Calculated properties

formula	space group	theory	remark	formation energy [eV per atom]
orthorhombic Pd$_3$PtW$_2$	Pmm2	r²SCAN+SOC	doubtful: it includes the strain energy of another functional's geometry	-0.12
monoclinic B$_2$Al$_3$In$_3$Sb$_4$As$_4$	C2	DFT-PBEsol	-	0.07
Sc6Ag5AuAl6	P3	hybrid DFT (HSE06)	-	-0.48
Ag3Zn3In	P63/m	DFT (r2SCAN)	-	-0.02
monoclinic Be$_2$Si$_2$PAs$_3$	C2	DFT (r2SCAN)	-	-0.34
tetragonal Zn$_4$Au$_3$Ba$_2$Ge	P$\bar{4}$m2	BEEF-vdW	doubtful: it includes the strain energy of another functional's geometry	-0.45
Mn3Ga2Al	Cmmm	DFT-PBEsol	-	-0.18
monoclinic Cu$_3$ZnMg$_2$Sr$_2$Si$_4$	Cm	PET-OMat-S (machine-learned potential)	-	-0.28
hexagonal AgPdLa$_2$Ge$_2$	P$\bar{6}$m2	DFT (r2SCAN)	-	-0.86
tetragonal Al$_3$Rh$_2$Nb	P4/mmm	rev-vdW-DF2	doubtful: it includes the strain energy of another functional's geometry	-0.81
CsSrBiBr6	P312	PET-OMAD-S+D3(BJ) (machine-learned potential)	doubtful: it relaxed to a cell whose proportions differ from the given one's by over 8%	-1.69
tetragonal InCs$_2$Br$_4$Cl	I4mm	DFT (r2SCAN)	-	-1.73